First-principles data

| Crystal | Symmetry | System | Functional | Average outward breathing displacement of the defect's nearest neighbours [Å] | Maximum displacement of a host atom from its unrelaxed position [Å] |
|---|---|---|---|---|---|
| NbRhP | Pnma | neutral P vacancy, 24-atom cell | DFT-r2SCAN | -0.073 | 0.180 |
| La6GeBi2Te3 | C2/m | neutral Ge_Te (site 2 of 2), 36-atom cell | DFT-r2SCAN | -0.163 | 0.215 |
| americium phosphide (AmP) | Fm-3m | neutral V_P, 32-atom cell | DFT-PBEsol | 0.035 | 0.035 |
| Ag2Ba2AsSb | P-6m2 | neutral V_As, 24-atom cell | DFT-r2SCAN | 0.080 | 0.080 |
| Sn3Ag4Se8 | R-3m | neutral Se_Sn, 30-atom cell | DFT-r2SCAN | -0.020 | 0.048 |
| Cr5KSe8 | C2/m | neutral V_Se (site 4 of 4), 28-atom cell | DFT-r2SCAN | 0.126 | 0.210 |
| Rh3Ni | I4/mmm | neutral Rh vacancy (site 1 of 2), 32-atom cell | DFT-r2SCAN | -0.024 | 0.029 |
| RuRh2Al3 | P4/mmm | neutral Ru-on-Al antisite (14-fold site), 24-atom cell | DFT-r2SCAN | 0.011 | 0.077 |